Compound & Space group & Case & Method & Remark & Result \\
\hline
ReVB2 & Amm2 & - & PBEsol & without LO-TO splitting & ω_max(Γ) 748 cm-1 \\
PbSi5 & C2/m & +1.2% biaxial strain in the (001) plane & PBEsol & - & lowest optical-branch frequency at the BZ center (negative for an imaginary mode) 35.97 cm-1 \\
AuNiSb & F-43m & - & PBEsol & - & formation energy -0.1 eV/atom \\
Pb3SnSTe3 & R3m & - & r2SCAN & without LO-TO splitting & ω_max(Γ) 184 cm-1 \\
Hf3CN2 & Immm & - & HSE06 & - & volume per atom 12 A^3/atom \\
Mg2BeS3 & Cc & - & MACE-MPA-0 (machine-learned potential) & - & volume per atom 20 A^3/atom \\
CaO & Cmcm & - & SCAN & - & relative energy (rocksalt phase = 0) 105.6 meV atom⁻¹ \\
Zr4N4At3Br & Fmm2 & - & r²SCAN+SOC & doubtful: it includes the strain energy of another functional's geometry & formation energy -1.6 eV/atom \\
FeCu4S4 & I-42m & +3% uniaxial strain along [001], other dimensions held & MACE-MPA-0 (machine-learned potential) & without LO-TO splitting & ω_max(Γ) 325 cm-1 \\
Ca2Zr2PbGeO10 & P1 & - & r²SCAN+rVV10 & doubtful: it includes the strain energy of another functional's geometry & mixing energy relative to CaZrGeO5 and CaZrPbO5 in the P-1 structure 18.94 meV atom⁻¹ \\
scrutinyite (PbO2) & - & +2.4% shear strain between [001] and [100] & PET-MAD-S 1.6 (machine-learned potential) & - & E_strain 1.314 meV atom⁻¹; shear stress σ_s 1.281 GPa \\
Sr2FeO2F2 & I4/mmm & - & r2SCAN & - & a-axis lattice constant 4.000 angstrom; c-axis lattice parameter 12.87 angstrom; ρ 4.855 g cm⁻³; average nearest-neighbor distance 2.273 angstrom; minimum distance from F to its nearest neighbors 2.478 angstrom; maximum first-shell F–neighbour separation r_max 2.828 angstrom \\